With scalar-relativistic r2SCAN, we obtain for a free pair of neutral phosphorus and gold atoms (lowest state found, a positive value means Au is the positive end of the dipole) a dipole moment at R = 0.25 Å of -4.02 D, a dipole moment at R = 0.3 Å of -5.48 D, a dipole moment at R = 0.35 Å of -3.27 D, a dipole moment at R = 0.4 Å of -2.29 D, a dipole moment at R = 0.45 Å of -1.58 D and a dipole moment at R = 0.5 Å of -0.78 D. With PBE0-D3(BJ), we obtain for gaseous ScF2 a dipole moment μ of 2.93 D, a HOMO energy level of -5.12 eV, a calculated ΔE_HOMO-LUMO of 2.80 eV, a zero-point vibrational energy of 9.1 kJ mol⁻¹, a S°(298 K) of 277 J/(mol K) and an ω of the strongest IR band (harmonic) of 715 1/cm. With ωB97M-V without VV10//ωB97X-D3(BJ), we obtain for gaseous OsBr3 (name: osmium tribromide) a permanent dipole moment of 0.12 D. With ωB97X-D3(BJ), we obtain for gaseous Ir(SiCl3)(CO)2 a total dipole moment of 0.84 D. Calculations on gaseous Si(CH3)3(OC6H5) with ωB97X-D3(BJ) yield a total dipole moment of 1.30 D. Calculations on gaseous Ta(NMe2)4 (name: tetrakis(dimethylamido)tantalum) with ωB97M-V without VV10//ωB97X-D3(BJ) yield a permanent dipole moment of 0.00 D. Calculations on gaseous MoH(O)(OH)Cl2 with ωB97X-D3(BJ) yield a total dipole moment of 2.37 D. Calculations on gaseous Ni(acac)2 (name: bis(acetylacetonato)nickel) with ωB97M-V without VV10//ωB97X-D3(BJ) (remark: a ground state's spin is unsure; spin-contaminated) yield a permanent dipole moment of 0.00 D. With PBE0-D3(BJ), we obtain for gaseous V(iBu)Cl3 a dipole moment μ of 3.93 D, a HOMO energy level of -7.46 eV, a calculated ΔE_HOMO-LUMO of 3.76 eV, a zero-point vibrational energy of 328.3 kJ mol⁻¹, a S°(298 K) of 456 J/(mol K) and an ω of the strongest IR band (harmonic) of 465 1/cm. With ωB97M-V without VV10//ωB97X-D3(BJ), we obtain for gaseous NbFCl3 (name: trichlorofluoroniobium) a permanent dipole moment of 0.66 D. With PBE0-D3(BJ), we obtain for gaseous Sb(NEt2)3 a dipole moment μ of 0.22 D, a HOMO energy level of -5.71 eV, a calculated ΔE_HOMO-LUMO of 5.48 eV, a zero-point vibrational energy of 1093.8 kJ mol⁻¹, a S°(298 K) of 663 J/(mol K) and an ω of the strongest IR band (harmonic) of 3119 1/cm. With scalar-relativistic r2SCAN, we obtain for a free pair of neutral yttrium and ruthenium atoms (lowest state found, a positive value means Ru is the positive end of the dipole) a dipole moment at R = 0.7 Å of -3.39 D, a dipole moment at R = 0.8 Å of -1.77 D, a dipole moment at R = 0.9 Å of -1.66 D, a dipole moment at R = 1 Å of -2.35 D, a dipole moment at R = 1.1 Å of -3.04 D and a dipole moment at R = 1.2 Å of -3.52 D. Calculations on a free pair of neutral hydrogen and hafnium atoms (lowest state found, a positive value means Hf is the positive end of the dipole) with scalar-relativistic r2SCAN yield a dipole moment at R = 0.3 Å of 0.01 D, a dipole moment at R = 0.35 Å of 0.05 D, a dipole moment at R = 0.4 Å of 0.09 D, a dipole moment at R = 0.45 Å of 0.17 D, a dipole moment at R = 0.5 Å of 0.28 D and a dipole moment at R = 0.6 Å of 0.30 D. Calculations on gaseous SiMe3(CH2SiMe3) with PBE0-D3(BJ) yield a dipole moment μ of 0.15 D, a HOMO energy level of -7.72 eV, a calculated ΔE_HOMO-LUMO of 7.41 eV, a zero-point vibrational energy of 654.0 kJ mol⁻¹, a S°(298 K) of 516 J/(mol K) and an ω of the strongest IR band (harmonic) of 858 1/cm. With ωB97M-V without VV10//ωB97X-D3(BJ), we obtain for gaseous SO2(OH) (name: hydroxodioxosulfur) a permanent dipole moment of 2.77 D. Calculations on an isolated pair of neutral Be and Cu atoms (lowest electronic state found, positive if the Cu end is positive) with scalar-relativistic r2SCAN yield a dipole moment at R = 0.1 Å of -0.04 D, a dipole moment at R = 0.125 Å of 0.10 D, a dipole moment at R = 0.15 Å of 0.24 D, a dipole moment at R = 0.2 Å of 0.32 D, a dipole moment at R = 0.25 Å of 0.19 D and a dipole moment at R = 0.3 Å of -0.02 D.